First-principles data

monoclinic VBa$_2$O$_4$ in #14 was studied in r²SCAN+U, where its net moment equals 0.00 μB/atom. Within r2SCAN, Rb2UO2F4 in C2/m is found to have a nearest neighbours (U–O) of 1.81 Å, a nearest neighbours (U–F) of 2.20 Å and a nearest neighbours (Rb–F) of 2.87 Å. Within r2SCAN, triclinic WTa$_4$Ti$_2$ in #2 is found to have a field gradient Vzz (Ti) of -2.06 ×10²¹ V/m², a field gradient's asymmetry (Ti) of 0.78, a quadrupole coupling size (Ti) of 12.3 MHz, a highest NQR line (Ti) of 2.46 MHz, a field gradient Vzz (W) of 9.27 ×10²¹ V/m² and a field gradient's asymmetry (W) of 0.19. monoclinic RhCoZr$_2$ in #11 was studied in r2SCAN, where its mean Bader basin volume (Zr) equals 14.2 Å³, its mean Bader basin volume (Co) equals 18.1 Å³ and its mean Bader basin volume (Rh) equals 22.1 Å³. Within r2SCAN, triclinic Zr$_2$PaNa$_3$Se$_6$ in #2 is found to have a volume of 23.8 Å³/atom. Within r²SCAN+rVV10, monoclinic WOI$_2$Br$_2$ in #12 is found to have an elastic constant (C46) of 0.5 GPa. Within r2SCAN, LiTa2Ru3 in P4/mmm is found to have an interband ε2 (0.5 eV) of 26, an interband ε2 (0.75 eV) of 17, an interband ε2 (1 eV) of 18, an interband ε2 (1.25 eV) of 25, an interband ε2 (1.5 eV) of 31 and an interband ε2 (2 eV) of 31. Within r²SCAN+U, MnTiTeO6 in P-31c is found to have a distance to the next valence band of its spin of 0.10 eV. BiNbO4 in C2 was studied in r²SCAN shifted to the HSE06 gap, where its refractive index at 589 nm (along b) equals 2.17, its refractive index at 589 nm (at 26° from c) equals 2.18 and its refractive index at 589 nm (at 47° from a) equals 2.49. Within r2SCAN, hexagonal perovskite rubidium magnesium hydride is found to have an electron mass (in the ab plane) of 0.39 m_e and an electron mass (along c) of 0.45 m_e. CeNiNpO6 in P-31c was studied in r²SCAN+U, where its energy above hull equals 54 meV/atom and its density equals 7.32 g/cm³. PaS2I in Pmmn was studied in r²SCAN with spin–orbit coupling, where its valence spin splitting equals 0.00 meV, its valence spin splitting coefficient α equals 0.00 eV Å, its conduction spin splitting equals 0.00 meV and its conduction spin splitting coefficient α equals 0.00 eV Å.